an O vacancy with added F near the interface of Al2O3 on As-terminated In0.5Ga0.5As(001) (1.8 Å into the amorphous Al2O3 from interface 1, the upper As-terminated (001) face of In0.5Ga0.5As against Al2O3) was studied in r2SCAN (remark: one site in one model; one charge is only metastable; the glass itself may hold the carrier; the same calculation in HSE06 missed its lab check), where its E(+1/0) − EV, with EV of In₀.₅Ga₀.₅As equals 0.22 eV, its E(+1/-1) − EV, with EV of In₀.₅Ga₀.₅As equals 0.27 eV and its E(0/-1) − EV, with EV of In₀.₅Ga₀.₅As equals 0.31 eV.